transition-state theory on r2SCAN+rVV10 with PBEsol's prefactor run on Co monomer at an A step (square microfacet) on Rh(111) (remark: this method missed its lab check on barriers; the slab's magnetism may be an artefact; the prefactor is assumed, and may be tenfold off) finished: exchange rate per path for step descent at 25 °C = 420000 s⁻¹, exchange rate per path for step descent at 100 °C = 1e+07 s⁻¹, exchange rate per path for step descent at 250 °C = 3.8e+08 s⁻¹, exchange rate per path for step descent at 400 °C = 2.9e+09 s⁻¹
transition-state theory on r2SCAN+rVV10 run on Al/Al(111), single adatom at a B-type step with alternating Al and Ta edge atoms (remark: this method missed its lab check on barriers; the added element's arrangement is assumed; the prefactor is assumed, and may be tenfold off) finished: exchange rate per path for step descent at 25 °C = 2.6e+10 s⁻¹, exchange rate per path for step descent at 100 °C = 6.6e+10 s⁻¹
transition-state theory on PBEsol with r2SCAN+rVV10's prefactor run on Ni monomer at an A step (square microfacet) on Ir(111) (remark: the same calculation in r2SCAN+rVV10 missed its lab check on barriers; functionals disagree on its spin; the prefactor is assumed, and may be tenfold off) finished: exchange rate per path for step descent at 25 °C = 1.3e-06 s⁻¹, exchange rate per path for step descent at 100 °C = 0.0064 s⁻¹, exchange rate per path for step descent at 250 °C = 100 s⁻¹, exchange rate per path for step descent at 400 °C = 22000 s⁻¹
transition-state theory on PBEsol with r2SCAN+rVV10's prefactor run on isolated Mn atom adsorbed at the B-type ledge of Mg(0001) (triangular microfacet geometry) (remark: the same calculation in r2SCAN+rVV10 missed its lab check on barriers; the prefactor is assumed, and may be tenfold off; only a scale, as the barrier is under 3 kT) finished: exchange rate per path for step descent at 25 °C = 4.2e+11 s⁻¹, exchange rate per path for step descent at 100 °C = 5.1e+11 s⁻¹, exchange rate per path for step descent at 250 °C = 6.2e+11 s⁻¹, exchange rate per path for step descent at 400 °C = 7e+11 s⁻¹
transition-state theory on r2SCAN+rVV10 with PBEsol's prefactor run on a single Rh adatom at an A step (with a square microfacet) of Pt(111) (remark: this method missed its lab check on barriers; functionals disagree on its spin; the slab's magnetism may be an artefact; the prefactor is assumed, and may be tenfold off) finished: exchange rate per path for step descent at 25 °C = 1e+08 s⁻¹, exchange rate per path for step descent at 100 °C = 7.6e+08 s⁻¹, exchange rate per path for step descent at 250 °C = 7.7e+09 s⁻¹, exchange rate per path for step descent at 400 °C = 2.8e+10 s⁻¹
transition-state theory on r2SCAN+rVV10 with PBEsol's prefactor run on isolated Zr atom adsorbed at the B-type ledge of Pd(111) (triangular microfacet geometry) (remark: this method missed its lab check on barriers; the adatom is metastable, as it's lower once it enters or rearranges the surface; the program warned about an electronic state; the slab's magnetism may be an artefact; the prefactor is assumed, and may be tenfold off; only a scale, as the barrier is under 3 kT) finished: exchange rate per path for step descent at 25 °C = 1.7e+12 s⁻¹, exchange rate per path for step descent at 100 °C = 1.9e+12 s⁻¹, exchange rate per path for step descent at 250 °C = 2.1e+12 s⁻¹, exchange rate per path for step descent at 400 °C = 2.3e+12 s⁻¹
transition-state theory on r2SCAN+rVV10 run on Hf monomer at an A step (square microfacet) on Cu(111) (remark: this method missed its lab check on barriers; the adatom is metastable, as it's lower once it enters or rearranges the surface; the prefactor is assumed, and may be tenfold off; only a scale, as the barrier is under 3 kT) finished: exchange rate per path for step descent at 25 °C = 9.6e+11 s⁻¹, exchange rate per path for step descent at 100 °C = 1e+12 s⁻¹, exchange rate per path for step descent at 250 °C = 1.1e+12 s⁻¹, exchange rate per path for step descent at 400 °C = 1.2e+12 s⁻¹
transition-state theory on r2SCAN+rVV10 with RPBE's prefactor run on a single Sn adatom at an A step (with a square microfacet) of Co(0001) (remark: this method missed its lab check on barriers; the prefactor is assumed, and may be tenfold off) finished: exchange rate per path for step descent at 25 °C = 170000 s⁻¹, exchange rate per path for step descent at 100 °C = 3.6e+06 s⁻¹, exchange rate per path for step descent at 250 °C = 1.2e+08 s⁻¹, exchange rate per path for step descent at 400 °C = 8.1e+08 s⁻¹